DFT results

formula  space group  system  theory  remark  LTC at 300 K with the defect modelled solely by its mass difference ΔM [W/(m·K)]
3C-SiC  F-43m  Bi on C's site, charge +1, no free-carrier scattering, 1e20 defects/cm³  HSE06 (partly with r²SCAN force constants) + T-matrix and Boltzmann transport  the same calculation in r2SCAN missed its lab check on dopants that give free carriers  164